Al2SiO5 (Pnma): calculated and measured properties

### Lattice thermal conductivity at 300 K
| source | value | notes |
|---|---|---|
| measured | 9.09 W/(m K) | thermal conductivity, sillimanite, polycrystal, 298 K |
| Boltzmann equation in PET-MAD, on a structure that the potential relaxed and DFT didn't, by the Boltzmann equation in a learned potential | 17.14 W/(m K) | calculated |